Calculated properties

## gallium mononitride, Cd_Ga-Mn_Ga pair, charge -1, spin 2, about Cs symmetry
DD-PBE0 on HSE06 geometries results
net spin on all the Cd atoms: 0.00 electrons
net spin on all the Ga atoms: 0.11 electrons
net spin on all the Mn atoms: 3.76 electrons
net spin on all the N atoms: 0.13 electrons

## rutile tin(IV) oxide in #136, point defect Cd_Sn, charge +1, spin 3/2, about C1 symmetry
HSE06 results
net spin on all the Cd atoms: 0.14 electrons
net spin on all the O atoms: 2.90 electrons
net spin on all the Sn atoms: -0.05 electrons